Computed values

| compound | symmetry | system | method | S (600 K, doping 1e+18 cm⁻³) [uV/K] | S (600 K, doping 1e+19 cm⁻³) [uV/K] | S (600 K, doping 1e+20 cm⁻³) [uV/K] |
|---|---|---|---|---|---|---|
| barium hydride chloride | P4/nmm | electron carriers | r²SCAN with spin–orbit coupling | -510 | -314 | -136 |